Calculations on a substitutional Si impurity at the Al site in cubic ScAl (space group Pm-3m) (chemical-potential range limited by precipitation of the pure elements or by vacancies forming spontaneously, without other compounds as competing phases) with DFT-r2SCAN (remark: not checked against measurements) yield a heat of solution of bulk silicon at the Sc-rich limit of -0.87 eV and a heat of solution of bulk silicon at the Al-rich limit of 0.11 eV.
With TASK, we obtain for an O vacancy near the interface of amorphous La2O3 on amorphous HfO2 (4.1 Å into the amorphous HfO2 from interface 2, at a site bonded to 3 Hf) (remark: one site in one model; a metastable level in HSE06; the same calculation in HSE06 missed its lab check) a trap energy ET − EV for the -1/-2 transition, with respect to the a-La₂O₃ valence band of 3.75 eV.
Calculations on a substitutional Pt impurity at the Si site in orthorhombic Si₂CN₄ (space group Aea2) (growth conditions Δμ_Pt = 0 eV and Δμ_Si = -2.98 eV, measured from the elemental solids or gases) with r²SCAN with HSE06 band edges (remark: not converged with the cell's size; the host itself is unstable; the chemical potentials are unsure; not checked against measurements) yield a formation energy at the VBM for charge state +2 of 3.95 eV.
With DD-RSH-CAM, we obtain for a substitutional Ni impurity at the Sc site in C-type Sc₂O₃ (lattice site of multiplicity 8 and Wyckoff letter a, bonded to 6 O, bond lengths averaging 2.12 Å) (remark: a further charge may be stable; this method missed its lab check) a lowest thermodynamically stable charge state of -1 e.